Computed values

BaIn2Sb4 (P21/c) / HSE06 / computed lowest direct bandgap 1.06 eV [lab value: BaIn2Sb4 (Pnma): band gap = 0.1 eV (approximate)]
La17Bi6ScO36 (P1) / an optimally tuned hybrid (PBE-based) / SR exact-exchange weight from optimal tuning 22.0 % / spatial spread of the Wannier orbital on which the hybrid functional is tuned 1.58 Å²
(112) Y2Pd4Zn3 surface (Cmce) / r2SCAN / surface energy 1.43 J/m^2
Sc3Ge4 (Cmcm) / revTPSS / volumetric mass density 5.43 g/cm3 / total DOS at the Fermi energy 0.32 per eV per atom
ZrSeS (P2_1/m) / r2SCAN+rVV10 / volume 24.4 Å3/atom
ZrNi3Ga2 (P63/mmc), (0001) surface / the study of adsorption in BEEF-vdW (on RPBE's structures) / Bayesian error estimate σ for the adsorption energy of hydrogen (BEEF-vdW) 0.08 eV / Bayesian error estimate σ for the adsorption energy of sulfur (BEEF-vdW) 0.19 eV / BEEF-vdW ensemble standard deviation of E_ads(H) − E_ads(S) 0.16 eV
SrAl2Te2Se2 (Cccm) / r2SCAN+rVV10 / elongation of the crystal's equilibrium form 1.78 / flatness of the equilibrium crystal shape 1.086 / relative area of the most exposed facet family in the Wulff construction 55 % / Wulff-shape surface energy Σγ_hkl A_hkl/ΣA_hkl 0.38 J/m^2 / nanoparticle formation energy (size 5 nm) -1.108 eV atom⁻¹ / ECS sphericity 0.86
(010) Hf3BN2 surface (Immm) / RPBE (remark: on (010), next to B and Hf) / RPBE activation energy for N2 dissociation from the gas phase 1.32 eV / RPBE dissociative adsorption energy of N2 (adjacent fragments) -2.35 eV
(001) Ge3AsTe6 surface (P2_1/m) / r2SCAN+D4 / surface energy 0.20 J/m^2
Mn11Pd21 (P4/mmm), (111) surface / RPBE (remark: on the Mn7Pd9 side of (111), next to Mn and Pd) / RPBE dissociative adsorption energy of O2 (adjacent fragments) -4.71 eV
ZrSnO3 (R-3), interstitial Cd atom (Cd_i) / r2SCAN+rVV10, against HSE06's band edges / donor ionisation energy (EC − ED) 2.17 eV / acceptor ionisation energy (EA − EV) 1.96 eV / depth of the deepest CTL from the closest band edge 0.98 eV
CoGa15Si8Te8 (C2) / r2SCAN+rVV10 / elastic shear modulus 34 GPa / Young's modulus 85 GPa
Li2V12O29 (C2/m) / r2SCAN+U (remark: the magnetic order is undecided) / maximum local magnetic moment 0.59 Bohr magnetons / magnetisation μ0M 0.09 T / spin polarization ratio at the Fermi energy (absolute value) 97 % / energy by which FM order is favored over the best competing order 6 meV per magnetic atom
TlAg3Cu4Al8Te16 (I-4) / HSEsol / enthalpy of formation -0.43 eV atom⁻¹
(11-21) TaFeB surface (P-62m) / RPBE / adsorption energy of atomic hydrogen at the GGA-RPBE level -0.959 eV
Cs2NaSbCl6 double perovskite (Fm-3m), (111) surface / r2SCAN+rVV10 / surface energy 0.28 J/m^2